With r2SCAN meta-GGA, we obtain for Mg diffusion along the Σ5(210)[001] STGB in fcc Cu (remark: this method missed its lab check; may depend on the cell's width) an activation energy difference relative to bulk diffusion, along the easiest direction of -0.45 eV and a Qgb − Qv + E_seg (minimum over directions, E_seg < 0 for segregation) of -1.15 eV. With rev-vdW-DF2, we obtain for the band of the O-H stretch of OH bonded to Si (one mode per cell) at the reacting site after the step O-HfBr3* + H → O-HfBr2* + HBr (earlier: HfBr4 binds at O-H and loses Br as HBr) on hydroxylated α-cristobalite SiO2(101) (single silanols, 4.9 OH/nm²) (1.6 nm² supercell) (remark: the product may have lower forms) an average length of the stretching bonds of 0.972 Å. Calculations on Li on Ga's site in ZnInGaO4 in R3m (ordered model, charge -2, no free-carrier scattering, 1e20 defects/cm³) with r2SCAN + T-matrix and Boltzmann transport (remark: this method missed its lab check on dopants that give free carriers; the defect's scattering is probably a little low; the real, disordered material conducts heat much less well) yield a c-axis lattice thermal conductivity κL at 300 K of 14.9 W m-1 K-1. Calculations on an O atom (bonded to 1 In and 2 Ga; 3.31 Å from the defect) at an O vacancy with one H 3.2 Å away (charge -1; as H on metal; the missing O was bonded to 3 Ga; the metals nearest to the vacant site are Ga at 1.6 Å, In at 1.8 Å, Ga at 2.1 Å, Ga at 3.1 Å and Ga at 3.4 Å) in amorphous In-Ga mixed oxide with a molar In-to-Ga ratio of 1:5 with LAK on r2SCAN geometries (remark: such values missed their lab check; a learned potential made the glass; metals trap two of the electrons, and in HSE06 such forms are almost never as stable as charge +1) yield a ¹⁷O QCC (C_Q) of 4.63 MHz. With one-shot HSE06 on r2SCAN+rVV10 orbitals and geometries, we obtain for a vacuum-separated Hf0.5Zr0.5O2 (111) slab containing 6 cation planes and constructed from the non-centrosymmetric orthorhombic structure (space group Pca2_1) (polar axis c, Hf and Zr in alternate planes, with 1 × (OH⁻ added on the positive face and H⁺ added on the negative face), doped with 2 La for Hf and 1 O vacancy per 45 Å² cell, dopants in the middle layers) (remark: not checked against measurements; the doped film is only metastable) a La dissolution energy from hexagonal-phase La2O3, with monoclinic HfO2 as by-product of 0.236 eV per La. Calculations on an interstitial O atom beneath the Pd(111) surface (least tightly bound of 3 adsorbed O per cell (5.0 per nm²), incorporated at its most favorable site 2.15 to 4.3 Å into the slab, with the others kept on the surface) with r2SCAN+rVV10 on rescaled rev-vdW-DF2 geometries (remark: the same calculation in rev-vdW-DF2 missed its lab check on pure metals) yield a relative energy vs. surface O of 1.74 eV. With r2SCAN+rVV10, we obtain for a wurtzite-phase Al0.67Sc0.33N(0001) layer between two molybdenum (110) contacts held at the same potential (8 cation planes thick, ordered alloy with zigzag chains of the rarer cation, bcc Mo strained to fit the film, single domain, with Si in place of all the outermost cations at its top interface, polarized away from the top interface) (remark: not checked against measurements; an interface reacted) a zero-field surface-normal polarization of the local structure at mid-thickness (layered hexagonal P6₃/mmc phase taken as P = 0) of 108.5 μC/cm², a D at the film center of 110.0 μC/cm² and a strain normal to the interface at the film's mid-thickness, taking bulk with the same in-plane lattice as zero of 0.5 %. With r2SCAN molecular dynamics, we obtain for the W recoil in tungsten disulfide (2H stacking, CN = 6 (S), N = 150 atoms, T = 0 K, lattice from r2SCAN+rVV10, recoil tilted ~3° from [-1010], 38° from the vector to a bonded atom, impact parameter b = 1.5 Å for the S 1.9 Å downrange) (remark: not checked against measurements; may be off, as a trajectory didn't conserve energy well) a minimum recoil energy to leave any persistent lattice defect of 31.1 eV and a displacement threshold energy Ed for creating a Frenkel pair of any atom of 31.1 eV. Calculations on Pt_3 on single-layer MoSe2 (lowest-lying isomer found, unreacted with the support) with DFT (PBEsol) (remark: the same calculation in r2SCAN+rVV10 missed its lab check) yield an island binding energy per atom with respect to well-separated adatoms (> 0 if bound) of 0.49 eV, a binding energy of one atom to the rest of the adsorbed cluster, relative to an isolated adatom (positive if bound) of 1.37 eV and a formation energy per atom relative to the bulk metal of 2.49 eV. With r2SCAN meta-GGA, we obtain for a Ga atom (bonded to 4 O; 3.81 Å from the defect) at interstitial H (charge +1; as a hydroxyl; nearest metals Zn at 2.3 Å, Zn at 2.5 Å, Zn at 2.8 Å, Ga at 3.1 Å and Zn at 3.1 Å) in amorphous 3:1:2 indium-gallium-zinc oxide (remark: such values missed their lab check; a learned potential made the glass) a ⁷¹Ga quadrupolar coupling constant C_Q of 10.8 MHz and a η (EFG) of 0.84. Calculations on a single zirconium adatom at a close-packed step of Pt(100) with DFT (PBEsol) (remark: the same calculation in r2SCAN+rVV10 missed its lab check on metal adatoms; the adatom is metastable, as it's lower once it enters or rearranges the surface) yield an adsorption energy at the step foot, relative to the free atom (negative = bound) of -10.100 eV. With r2SCAN+rVV10, we obtain for a bilayer of GaSe-type GaInSe2 (Se-Ga-In-Se from the bottom) on SnSe2 sliding from AbC AccA to AbC BaaB stacking (sites lettered from the bottom, anions in capitals, strained to a common lattice) (remark: not checked against measurements) an interlayer binding energy (in AbC AccA stacking) of 15.31 meV/Å², a sliding barrier out of AbC AccA stacking of 18.51 meV per unit cell, a sliding barrier per area out of AbC AccA stacking of 1.447 meV/Å² and a ΔE_slide out of AbC BaaB stacking of 13.83 meV per unit cell. With r2SCAN meta-GGA, we obtain for an O atom (bonded to 3 In and 1 Zn at 2.00 to 2.33 Å) in amorphous In-Zn mixed oxide with a molar In-to-Zn ratio of 5:1 (pristine structure from quench run 6) (remark: such values missed their lab check; a learned potential made the glass) a ¹⁷O QCC (C_Q) of 3.80 MHz and a η (EFG) of 0.38. Calculations on the reaction Ir(acac)3* + H* → Ir(acac)2* + Hacac* on Ir(211) precovered with 5.5 H per nm² (1.82 nm² cell, Hacac: acetylacetone (enol), acac: acetylacetonate) with rev-vdW-DF2 (remark: this method missed its lab check on clean surfaces' barriers; the barrier may be too high, as the path starts above the reactants' lowest state; the path may rise further; only an estimate, as no saddle converged) yield a reaction barrier referenced to the separately adsorbed reactants of 2.24 eV. With r2SCAN+rVV10, we obtain for the etch step NF3(g) → F (on 1 Si) + NF2 (on 1 Si) (NF3 breaking its N-F bond) on Si(111)-(2×2) in the adatom/rest-atom reconstruction, adsorbate-free (surface unit cell of 1.54 nm²) (remark: not checked against measurements) a barrier height measured from the adsorbed state of 0.32 eV, an ETS − E_separated reactants of 0.10 eV, an Ea,rev of 5.12 eV and an overall barrier height, max(Ej − Ei) for state j after state i of 0.32 eV. With r2SCAN meta-GGA, we obtain for an O atom (of a hydroxyl; neighbours Zn at 2.01 Å (which has 4 O), Zn at 2.05 Å (4 O), Zn at 2.16 Å (4 O); H at 1.002 Å; 1.0 Å from the defect) at interstitial H (charge +1; as a hydroxyl; nearest metals Zn at 2.3 Å, Zn at 2.3 Å, Zn at 2.4 Å, Zn at 2.6 Å and Zn at 2.9 Å) in amorphous Ga-Zn mixed oxide with a molar Ga-to-Zn ratio of 1:5 (remark: such values missed their lab check; a learned potential made the glass) a ¹⁷O QCC (C_Q) of -3.93 MHz and a η (EFG) of 0.38. Calculations on an In atom (bonded to 5 O at 2.05 to 2.35 Å) in amorphous 5:1:6 indium-gallium-zinc oxide (pristine structure from quench run 5) with r2SCAN meta-GGA (remark: such values missed their lab check, which had only other elements; a learned potential made the glass) yield a quadrupole coupling constant C_Q of ¹¹⁵In of -225 MHz and a η (EFG) of 0.81. Calculations on the gas-phase protolysis MoO2(acac)2 + HI → MoO2(acac)I + Hacac (Hacac: acetylacetone (enol), acac: acetylacetonate) with transition-state theory with Eckart tunneling on PBE0-D3(BJ)//ωB97X-D3(BJ) (remark: the same calculation in ωB97M-V missed its lab check on rates) yield a log₁₀ of the rate coefficient in cm³ molecule⁻¹ s⁻¹ at 100 °C in the high-pressure limit of -19.9, a log₁₀ of the rate coefficient in cm³ molecule⁻¹ s⁻¹ at 200 °C in the high-pressure limit of -18.7, a log₁₀ of the rate coefficient in cm³ molecule⁻¹ s⁻¹ at 300 °C in the high-pressure limit of -17.9 and a log₁₀ of the rate coefficient in cm³ molecule⁻¹ s⁻¹ at 400 °C in the high-pressure limit of -17.3. Calculations on the titanium–hydrogen complex (Ti_Hf–H_i) in o-hafnium oxide in Pca2_1 (most stable geometry for each charge state) with HSE06 hybrid DFT (remark: the supercell may bias an open shell's anisotropy; not checked against measurements) yield a change in defect formation energy at -1.5% volumetric strain under hydrostatic deformation, charge state 0 of -8 meV, a change in defect formation energy at +1.5% volumetric strain under hydrostatic deformation, charge state 0 of -1 meV, a change in defect formation energy at -2% biaxial strain in the (001) plane for charge state 0 of -74 meV, a change in defect formation energy at +2% biaxial strain in the (001) plane for charge state 0 of 6 meV, a change in defect formation energy at -1% strain under uniaxial stress along [100], charge state 0 of -9 meV and a change in defect formation energy at +1% strain under uniaxial stress along [100], charge state 0 of 5 meV. Calculations on the aqueous-phase reaction of HF2⁻ with Ge(GeH3)(OH)2-GeH3 (Ge cluster model) that breaks the Ge-Ge bond (4 additional explicit H₂O, etchant at 1 mol L⁻¹, associative reaction path) with ωB97M-V/SMD//B3LYP-D4 (remark: this method missed its lab check) yield a G_rel of the product complex (25 °C, reference: infinitely separated reactants) of 10.0 kJ/mol. With r2SCAN+rVV10//rev-vdW-DF2, we obtain for the reaction AlH3(N(CH3)3)* → AlH2(N(CH3)3)* + H* on Rh(111) precovered with 1.9 acac per nm² (1.57 nm² cell, acac: acetylacetonate) (remark: the same calculation in rev-vdW-DF2 missed its lab check on clean surfaces' barriers; the slab's lower magnetic state isn't used) an Ea,app (from the gas-phase reactant) of -4.24 eV. Calculations on the reaction AlH(CH3)2* → AlH(CH3)* + CH3* on Al-terminated γ-TiAl(110) precovered with 4.4 N(CH3)2 per nm² (1.37 nm² surface supercell) with optB88-vdW//rev-vdW-DF2 (remark: this method puts whole depositions too far uphill; the layer rearranges into a higher form than its reference, and a lower one may exist; an adsorbed state may be short-lived) yield a ΔE_rxn (species adsorbed separately) of -0.89 eV. With rev-vdW-DF2 on r2SCAN+rVV10 geometries, we obtain for one Br atom on free-standing graphene with a divacancy whose 4 rim atoms are replaced by N (remark: barely checked against measurements) an Eb (most stable site, vs. free atom, positive when bound) of 0.83 eV, an adsorption energy referenced to ½ Br2, at the deepest site of 0.41 eV and an energy relative to an adatom on the pristine sheet, at its deepest site of 0.04 eV. Calculations on the reaction HfCp2Cl* → HfCpCl* + (Cp)* on Hf/N-terminated HfN(100) with RPBE//rev-vdW-DF2 yield a forward barrier Ea,fwd, referenced to the adsorbed reactant of 0.00 eV.